* wurtzite aluminum nitride (#186), complex of a hafnium dopant on an aluminum site and a carbon dopant on a nitrogen site, charge -1, spin 1/2, about Cs symmetry, nucleus: Al with 1 C at 1.90 Å and 3 N at 1.90 to 1.91 Å, 3.22 Å from the atom with the most spin: DD-PBE0 on HSE06 geometries (remark: the isotropic part lacks core polarization) ²⁷Al isotropic hyperfine coupling constant 28.3 MHz, axial part b of the aluminum-27 hyperfine interaction (A∥ = A_iso + 2b) 0.87 MHz
* α-aluminum oxide (#167), interstitial cobalt atom, charge +2, spin 3/2, about Ci symmetry, nucleus: Al with 6 O at 1.83 to 2.01 Å, 3.69 Å from the atom with the most spin, mean of 2 alike: DD-PBE0 on HSE06 geometries (remark: the isotropic part lacks core polarization) ²⁷Al isotropic hyperfine coupling constant 1.07 MHz, axial part b of the aluminum-27 hyperfine interaction (A∥ = A_iso + 2b) 0.47 MHz
* 4H-silicon carbide (#186), complex of a boron dopant on a carbon site and an aluminum dopant on a silicon site, 4H polytype, charge -1, spin 1/2, on the hexagonal site of Si and the quasi-cubic site of C, about Cs symmetry, nucleus: Al with 3 C at 1.96 Å and 1 B at 2.12 Å, part of the defect, 2.12 Å from the atom with the most spin: HSE06 hybrid DFT (remark: the isotropic part lacks core polarization) ²⁷Al isotropic hyperfine coupling constant 71.8 MHz, axial part b of the aluminum-27 hyperfine interaction (A∥ = A_iso + 2b) 28.7 MHz
* monoclinic zirconium dioxide (#14), complex of an oxygen vacancy and an aluminum dopant on a zirconium site, charge 0, spin 1/2, on the O site with 3 Zr at a mean 2.09 Å, about C1 symmetry, nucleus: Al with 5 O at 1.84 to 2.02 Å, part of the defect, 4.39 Å from the atom with the most spin: PBEsol on HSE06 geometries (remark: the isotropic part lacks core polarization) ²⁷Al isotropic hyperfine coupling constant 36.3 MHz, axial part b of the aluminum-27 hyperfine interaction (A∥ = A_iso + 2b) 2.15 MHz